Calculated properties

non-crystalline InGaZnO4, O atom (neighbours Ga at 1.82 Å (which has 4 O), Zn at 1.90 Å (4 O), Zn at 1.92 Å (3 O); 2.51 Å from the defect) at an O vacancy holding two H (charge +1; as two H on metals; the missing O was bonded to 3 In and 1 Zn; nearest metals Zn at 1.7 Å, In at 2.3 Å, In at 2.3 Å, In at 2.5 Å and Zn at 3.0 Å) / r²SCAN (remark: a learned potential made the glass; the structure isn't a minimum in HSE06; this form is never the stable one in HSE06) / ¹⁷O Fermi contact term -28.9 MHz / smallest-magnitude principal value of the ¹⁷O hyperfine tensor -18.7 MHz / ¹⁷O hyperfine tensor eigenvalue of second-largest magnitude -19.0 MHz / principal ¹⁷O hyperfine coupling constant of largest magnitude -49.1 MHz